Simulation summary

* Ge5Si11 (space group P1): r2SCAN m$_{pol}$ (holes) 0.27 m_0